Calculated properties

We ran ωB97X-D3(BJ) on the reactant complex of the gas-phase ligand exchange WH2Cp2 + AlCl3 → WHCp2Cl + AlHCl2 (singlet) and found that its distance between the W and H atoms whose bond is broken in the reaction is 1.72 angstrom, its MBO of the W–H bond that breaks in the reaction is 0.69, its distance between the Al and Cl atoms whose bond is broken in the reaction is 2.17 angstrom, its MBO of the Al–Cl bond that breaks in the reaction is 1.01, its tungsten–chlorine distance for the bond that the reaction forms is 3.89 angstrom and its W-Cl Mayer bond order (bond formed by the reaction) is 0.00.
We ran rev-vdW-DF2 on the surface reaction HCO_ads → CH_ads + O_ads on single-crystal Ru(10-15) (remark: this method missed its lab check) and found that its activation energy (Ea) relative to the adsorbed reactant state is 0.48 eV.
When substitution of Si by Ti at the coincidence interface formed by the Si-terminated (111) surface of CoSi2 and the Ta-terminated (0001) surface of WC-type TaN (on the most strongly compressed Si site, 0.86 nm²/solute, 7:12 matched surface cells, rotated 10.9°, TaN strained by -2.2%/-2.2%) is calculated with DFT (r2SCAN) (remark: not checked against measurements; an idealized interface, with no sites tried inside the TaN; the solute relaxes over 1 Å off that site), the segregation energy relative to a substitutional site in bulk CoSi2 (negative = favorable segregation) is -0.02 eV.
When Zn/Ta co-substituted wurtzite GaN with cation-site fractions of 4.17% Zn and 2.08% Ta (unstressed, one Ga45Zn2TaN48 SQS, uniform polarity inversion across the flat-layer hexagonal state) is calculated with DFT (r2SCAN) (remark: not checked against measurements), the polarization switching barrier is 449.3 meV per formula unit, the relative energy of the reversed state (initial state = 0, dopants not redistributed) is 0.7 meV per formula unit and the ½ΔP on switching, c-axis component is 132.4 μC/cm2.
When the gas-phase reaction Si3H8 → SiH3SiH2 + SiH3 is calculated with RPBE//PBE0-D3(BJ) (remark: not checked against measurements), the molar enthalpy of reaction at 298 K is 275.6 kJ mol⁻¹.
We ran HISS on Sn on Si's site next to interstitial H in diamond cubic Si [Fd-3m] (net spin 0 μB at charge +1 and 1 μB at charge 0, in a metastable form at charge +1) (remark: one charge is never the lowest (negative U); other motions may carry the capture; such barriers missed their lab check, and real ones can be far lower) and found that its Marcus activation energy for electron capture by the defect in charge state +1 is 1.60 eV.
When interstitial O in β-Ga2O3 [C2/m] (charge 0, at a 3-fold site of O, C1 symmetry, local vibrational mode: the only one, mainly a stretch of O-O) is calculated with DFT (r2SCAN), the fraction of the mode's kinetic energy localized on the defect's O atom is 0.52 and the modal KE fraction (O neighbor, 1.45 Å from defect O) is 0.48.
We ran DD-r2SCAN on the Ge_Zr defect in monoclinic O2Zr [P2_1/c] (total spin moment of 1 μB in the +1 charge state and 0 μB in the 0 charge state) (remark: from an extrapolated curve; such values missed their lab check) and found that its structural relaxation energy of the q = +1 state from the atomic positions of the q = 0 state is 1.14 eV and its Huang–Rhys factor on the q = +1 potential energy surface, starting from the q = 0 structure is 28.
When Ta(CH3)2(NH3)Cl2* → Ta(CH3)2Cl2* + NH3* on the N-terminated ε-TaN(10-11) surface is calculated with harmonic transition-state theory on RPBE//rev-vdW-DF2 (remark: a stray imaginary mode, so a lower structure may lie near), the log10 of the forward rate constant in s⁻¹ at 200 °C is 5.4, the log10 of the forward rate constant in s⁻¹ at 300 °C is 6.9, the log10 of the forward rate constant in s⁻¹ at 400 °C is 7.9 and the log₁₀(k_−1/s⁻¹), reverse step, per site with θ = 1 for each reacting adsorbate, T = 300 °C is 1.8.
When the encounter complex of Ru(CH2CHCHCH2)(CO)2 and HI en route to the oxidative-addition product RuH(CH2CHCHCH2)I(CO)2 in the gas phase (S = 0) is calculated with ωB97M-V//ωB97X-D3(BJ) (remark: not checked against measurements), the ΔH_298 with respect to the isolated reactants is -64.7 kJ mol⁻¹.
When a-In-Ga-Zn-O (In:Ga:Zn = 1:3:2) containing an H_i defect (168-atom model no. 4, EF = E_CBM, chemical potential from ½H2) is calculated with HSE06 (relaxed in HSE06) (remark: a learned potential made the glass; the activation energy is too high, to judge by measurements), the ΔEf(min) + ΔEm(long-range) for charge state +1 is 0.62 eV.
We ran harmonic transition-state theory on r2SCAN+rVV10//rev-vdW-DF2 on the surface reaction CH3C(C)CH3_ads → CH3C(C)CH2_ads + H_ads on single-crystal Rh(111) (remark: the same calculation in rev-vdW-DF2 missed its lab check on barriers; the slab's lower magnetic state isn't used) and found that its log10 of the forward rate constant in s⁻¹ at 200 °C is 6.7, its log10 of the forward rate constant in s⁻¹ at 300 °C is 7.7, its log10 of the forward rate constant in s⁻¹ at 400 °C is 8.5 and its log₁₀(k_−1/s⁻¹), reverse step, per site with θ = 1 for each reacting adsorbate, T = 300 °C is 6.9.
When Ag migration by the interstitial mechanism in wurtzite AlN [P63mc] (path: the lowest for long-range travel within one plane, charge +1) is calculated with DFT (PBEsol) (remark: not checked against measurements), the lowest principal value of the elastic dipole difference, saddle point minus orientation-averaged ground state (positive = expansive) is 1.1 eV, the intermediate principal value of the saddle-point elastic dipole tensor relative to the orientation-averaged ground state (positive = expansive) is 3.5 eV and the largest eigenvalue of ΔPij = Pij(saddle) − ⟨Pij(ground state)⟩ averaged over orientations (positive for lattice expansion) is 4.8 eV.
We ran r2SCAN with semicore states on an In atom (bonded to 5 O at 2.05 to 2.17 Å) in a-InGaZnO4 (low density, 5.24 g/cc) (non-defective cell, melt-quench realization 7) (remark: such values missed their lab check, which had only other elements; a learned potential made the glass) and found that its ¹¹⁵In nuclear quadrupole coupling constant (C_Q) is 230 MHz.
We ran PBE0-D3(BJ)/SMD//B3LYP-D4 on the aqueous cleavage of the Si-Ge bond of Si(GeH3)2F-GeH3 (a cluster model of SiGe) by HF (3 further explicit waters, etchant at 1 mol/L, associative path) (remark: this method missed its lab check) and found that its complexation free energy at 25 °C (reactant complex minus separated reactants) is 32.1 kJ mol⁻¹, its G_rel of the 1st TS (Si–F formation with 2-fold H transfer, 25 °C, separated reactants as reference) is 39.6 kJ mol⁻¹, its ΔG(separated reactants → intermediate adduct) at 25 °C is 34.3 kJ mol⁻¹, its Gibbs free energy ΔG at 25 °C of the second transition state, in which the Si–Ge bond breaks and H is transferred, referenced to infinitely separated reactants is 85.3 kJ mol⁻¹ and its G(product complex) − G(separated reactants) at 25 °C is -34.0 kJ mol⁻¹.
When a rutile TiO2 supercell (8 formula units) containing 1 interstitial H plus 1 Al substituting for Ti (most energetically favorable configuration examined, (110) film epitaxially constrained to the IrO2 lattice, symmetry P1) is calculated with r2SCAN+rVV10 (remark: not checked against measurements), the effective coordination number of Ti is 5.1, the max. Ti displacement from ideal site is 0.28 angstrom, the max. O displacement from ideal site is 0.22 angstrom, the average bond length dav of H is 0.981 angstrom, the shortest H–ligand distance is 0.981 angstrom and the effective coordination number of H is 1.